* SrNiGeN (P4/nmm, No. 129), (100) facet, d_slab = 7.5 Å: DFT-PBEsol surface energy 1.21 J/m²
* AuHf (P4/nmm, No. 129), (001) facet, d_slab = 12.5 Å: rMS-RPBEl (remark: doubtful: it includes the strain energy of another functional's geometry) surface energy 2.37 J/m²
* TaV2Mn3 (P4/mmm, No. 123), (101) facet, d_slab = 8.3 Å: hybrid DFT (HSE06) (remark: doubtful: it includes the strain energy of another functional's geometry) surface energy 3.76 J/m²
* Pd7Al3 (C2/m, No. 12), (110) facet, d_slab = 3.9 Å: MACE-MPA-0 (machine-learned potential) surface energy 1.52 J/m²
* Ti3Fe2Ga (P4/mmm, No. 123), (110) facet, d_slab = 8.2 Å: DFT (r2SCAN) surface energy 2.12 J/m²
* LiSrBi (Pnma, No. 62), (100) facet, d_slab = 4.0 Å: HSEsol (remark: doubtful: it includes the strain energy of another functional's geometry) surface energy 0.57 J/m²
* CsVCl6 (F-43m, No. 216), (110) facet, d_slab = 10.6 Å: SevenNet-l3i5 (machine-learned potential) surface energy 0.04 J/m²
* WTaAs3 (C2/m), (001) surface, 8.0 Å film: DFT (r2SCAN) surface energy 1.23 J/m²
* Co2AgCu2Al5 (Cm, No. 8), (010) facet, d_slab = 6.0 Å: hybrid DFT (HSE06) (remark: doubtful: it includes the strain energy of another functional's geometry) surface energy 1.56 J/m²
* Zr3Ti2Zn (P4/mmm, No. 123), (110) facet, d_slab = 4.3 Å: PET-MAD-S 1.6 (machine-learned potential) surface energy 1.56 J/m²
* Ir3Co (I4/mmm, No. 139), (100) facet, d_slab = 3.7 Å: DFT (r2SCAN) surface energy 2.86 J/m²
* RuNi4Ga5 (P4/mmm, No. 123), (110) facet, d_slab = 4.2 Å: MACE-MPA-0 (machine-learned potential) surface energy 1.16 J/m²